Crystal; Symmetry; Theory; Remark; E_form [eV per atom]
RuNiSi₂; Pmn2₁; r2SCAN+rVV10; doubtful: it includes the strain energy of another functional's geometry; -0.60
B4Sb3As; P-43m; DFT (LDA); -; 0.31